crystal & space group & case & functional & remark & result \\
\hline
layered hexagonal (held flat) AlN with Y on 16.7% of the cation sites & - & clamped to the wurtzite phase's (0001) plane at -2% biaxial strain, one quasi-random Al40Y8N48 cell & DFT (PBEsol) & not checked against measurements & lattice constant a 3.166 Å; lattice constant c 4.812 Å \\
NH2/NH-terminated amorphous Si3N4 (4.3 NH2/nm², 4.3 NH/nm²) & - & reaction N-H* + HfCp(NMe2)3 → N-Hf(C5H5)(NMe2)2* + HNMe2 (HfCp(NMe2)3 = (cyclopentadienyl)tris(dimethylamido)hafnium) at a full inhibitor layer of 1,2,4-triazole (bound by triazole + NH2* → C2H2N3* + NH3; 3.4 per nm²), in-plane cell area 1.16 nm², pressure of the gas 10 Pa & transition-state theory on ωB97M-V//r2SCAN+rVV10 & not checked against measurements; an unconfirmed saddle; its edge-sharing tetrahedra may be unusually reactive; one patch of a glass that a learned potential made; the separated products may be too high; the slab has a lower form; with estimated vibrations & log10 of the net rate per site in s⁻¹, ignoring competing reactions (150 °C) -0.1; log10 of the net rate per site in s⁻¹, ignoring competing reactions (250 °C) -0.8; log10 of the net rate per site in s⁻¹, ignoring competing reactions (350 °C) -1.3 \\
single Zr atom on freestanding pristine monolayer MoSe2 in the 1H phase & - & transition-state structure for through-plane migration across the sheet & r2SCAN+rVV10 & - & deformation energy of the sheet 6.45 eV \\
carborundum (SiC) & P6_3mc & substitutional P on the C site at the (3,1) single Shockley stacking fault on the (0001) plane, 4H polytype, Zhdanov notation read towards the Si face, charge state +1, referenced to its bulk cubic site on the lower-energy side of the polar fault & PBEsol on rescaled r2SCAN geometries (VASP) & not checked against measurements; uncertain by about 0.005 eV from the potential step across the fault & site energy (0.9 Å from the fault's middle towards the cation face, in cubic stacking) 0.096 eV; site energy (1.6 Å from the fault's middle towards the anion face, in cubic stacking) 0.014 eV \\
Cu(s) & Fm-3m & etch reaction Cu(s) + 2 HCl(g) + 2 pyridine(g) → CuCl2(py)2(g) + H2(g) (py = pyridine) & r2SCAN+rVV10 & - & overall reaction energy per atom removed -0.88 eV \\
gaseous BMe3⁺ & - & doublet, cation of: trimethylborane & ωB97X-D3(BJ) & - & zero-point energy 2.992 eV \\
surface reaction RuH(PF3)2_ads → RuH(PF3)_ads + PF3_ads on RuAl(100), Al termination & - & - & harmonic transition-state theory on r2SCAN+rVV10//rev-vdW-DF2 & the same calculation in rev-vdW-DF2 missed its lab check on barriers; only an estimate, as no saddle converged & log10 of the forward rate constant in s⁻¹ (200 °C) -10.0; log10 of the forward rate constant in s⁻¹ (300 °C) -5.8; log10 of the forward rate constant in s⁻¹ (400 °C) -2.8 \\
oxygen vacancy in W(110)/a-Al2O3/W(110) stack & - & 3-fold Al-coordinated site in a-Al2O3, 7.2 Å from the electrode's outermost plane at interface 1, 8.8×10¹³ cm⁻² & LAK & one site in one model & charge state at the electrode's Fermi level 0.00 e \\